r2SCAN meta-GGA run on tetragonal YRh₂IrC in P4/mmm, #123 finished: interband ε2 (3 eV) = 17, interband ε2 (5 eV) = 11
r2SCAN meta-GGA run on YRuIr2B in P4/mmm finished: elastic constant (C11) = 483 GPa, elastic constant (C12) = 112 GPa, elastic constant (C13) = 110 GPa, elastic constant (C33) = 437 GPa, elastic constant (C44) = 113 GPa, elastic constant (C66) = 109 GPa
r2SCAN meta-GGA run on tetragonal Li₂Zr₂CoIrSn₂ in P4̄m2, #115 finished: electron mass (in the ab plane) = 3.3 m_e, electron mass (along c) = 1.3 m_e
r²SCAN+rVV10 run on monoclinic AgTeS₂O₈ in C2/m, #12 finished: mean spins with what they induce (Te) = 1 μB